Compound & Space group & Case & Theory & Remark & Result & experiment \\
\hline
Ag$_{2}$SiTe$_{3}$ & No. 9 & - & GGA-PBEsol & doubtful: the gap is so narrow that the bands may be inverted & orientationally averaged effective hole mass (harmonic average) 0.192 m₀ & - \\
Sb2Si3S9 & P63/m & -2% biaxial strain in the (0001) plane & rev-vdW-DF2 & - & orientationally averaged effective hole mass (harmonic average) 2.483 m₀; strain energy E$_{s}$ 3.599 meV per atom; average in-plane normal stress (+ tensile, − compressive) -1.110 GPa & - \\
CB$_{4}$Cl$_{6}$O & No. 160 & at 1 GPa & rVV10 & doubtful & orientationally averaged effective hole mass (harmonic average) 5.351 m₀ & - \\
PbS & No. 160 & - & rVV10 & - & orientationally averaged effective hole mass (harmonic average) 0.593 m₀ & PbS (Fm-3m): hole mass 0.1 m_e \\